Calculated properties

r2SCAN meta-GGA gives Li3As (P63/mmc) (at 300 K) a lattice thermal conductivity κ_L of 3.3 W/(m K), an isotopically pure lattice thermal conductivity of 3.4 W/(m K), a lattice thermal conductivity including grain-boundary scattering (100 nm grains) of 2.7 W/(m K), a thermal diffusivity α (lattice only) of 1.5 mm²/s, a constant-volume volumetric heat capacity ρc_v of 2.22 MJ/(m³ K) and an anharmonic phonon linewidth as a percentage of phonon frequency (weighted by heat capacity) of 6.3.

r2SCAN meta-GGA gives LaMg2ZnP3 (P63/mmc) (at T = 600 K) a lattice thermal conductivity (κ_l) along [100] of 4.9 W/(m K), a b-direction phonon thermal conductivity k_ph of 4.9 W/(m K) and a c-axis lattice thermal conductivity of 2.0 W/(m K).

r²SCAN+rVV10 gives In7AlAs8 (F-43m) (at T = 300 K) a lattice thermal conductivity κ_L of 16 W/(m K), an isotopically pure lattice thermal conductivity of 16 W/(m K), a lattice thermal conductivity including grain-boundary scattering (100 nm grains) of 5.3 W/(m K), a thermal diffusivity α (lattice only) of 11 mm²/s, a constant-volume volumetric heat capacity ρc_v of 1.43 MJ/(m³ K) and an anharmonic phonon linewidth as a percentage of phonon frequency (weighted by heat capacity) of 0.81.

r2SCAN meta-GGA predicts that AlB12C2 (Cm) (at 300 K) has a lattice thermal conductivity (κ_l) along [100] of 40 W/(m K), a b-direction phonon thermal conductivity k_ph of 45 W/(m K) and a c-axis lattice thermal conductivity of 38 W/(m K).